Computed values

Within DFT-PBEsol, amorphous Ti<sub>60</sub>Al<sub>15</sub>C<sub>25</sub> (a-Ti<sub>60</sub>Al<sub>15</sub>C<sub>25</sub>) (melt-quenched) (remark: some light atoms bonded to each other; a learned potential made the glass) is found to have a typical spacing between each aluminum atom and the closest other aluminum atom of 2.72 Å, a typical nearest-neighbor distance d<sub>NN</sub> from Al sites to C atoms of 2.73 Å, a typical nearest-neighbor distance d<sub>NN</sub> from Al sites to Ti atoms of 2.66 Å, a typical spacing between each carbon atom and the closest other carbon atom of 2.96 Å, a typical nearest-neighbor distance d<sub>NN</sub> from C sites to Ti atoms of 2.06 Å and a typical spacing between each titanium atom and the closest other titanium atom of 2.72 Å.